Computed values

According to rev-vdW-DF2, trigonal ordered Hf$_{0.75}$Ti$_{0.25}$S$_2$ (P$\bar{3}$m1) has an E$_{mix}$ (ref. HfS$_2$ and TiS$_2$, both P$\bar{3}$m1) of 9.265 meV per atom.